Simulation summary

According to SevenNet-0 (machine-learned potential), Ta2CO (No. 123) (remark: doubtful: the cell and its end members may not have kept one structure) has a mixing enthalpy with respect to Fm-3m TaC and Fm-3m TaO of -75.16 meV atom⁻¹.
According to DFT (r2SCAN), Ta4C3O (No. 221) (remark: doubtful: the cell and its end members may not have kept one structure) has a mixing enthalpy with respect to Fm-3m TaC and Fm-3m TaO of -48.07 meV atom⁻¹.